* YMoSe3 (Pnma): r2SCAN+rVV10 density 6.68 g/cm³, E_hull (compound itself excluded from the hull) 127 meV atom⁻¹, cohesive energy Ec 5.00 eV/atom